## reaction Ru(acac)2(CO)2* → Ru(CH3C(O)CHC(CH2)O)(acac)(CO)2* + H* on Ru(10-15), acac: acetylacetonate
rev-vdW-DF2 results
remark: the barrier may be far too high, as the path may not begin at the reactant's lowest pose
zero-point energy correction to the forward activation energy: -0.19 eV